When an isolated pair of neutral Ca and Zr atoms (lowest electronic state found, classical scattering by the repulsive part of the potential, Zr striking Ca at rest, by laboratory energy) is calculated with scalar-relativistic r2SCAN (remark: not checked against measurements), the stopping cross section due to elastic nuclear collisions at 328 eV is 579 eV Å², the stopping cross section due to elastic nuclear collisions at 983 eV is 1050 eV Å², the stopping cross section due to elastic nuclear collisions at 3276 eV is 1790 eV Å² and the stopping cross section due to elastic nuclear collisions at 9828 eV is 2590 eV Å². When a surface Ru atom (bonded to 9 Ru, and to 2 C and Ru of the adsorbate; 0.1 Å above the adsorbate-free surface's top heavy atom) beside intact adsorbed (2,4-dimethylpentadienyl)(ethylcyclopentadienyl)ruthenium on pristine Ru(0001) (at a coverage of 0.99/nm²) is calculated with r2SCAN+rVV10 (remark: partly dissociated, with a bond stretched by over 18%), the shortest Ru–Ru bond is 2.63 angstrom, the length of the longest ruthenium–ruthenium bond is 2.85 angstrom, the d_min(Ru_surf–C_ads) is 2.17 angstrom, the d_max(Ru–C) to the adsorbate is 2.29 angstrom and the surface–adsorbate Ru–Ru bond distance is 2.58 angstrom.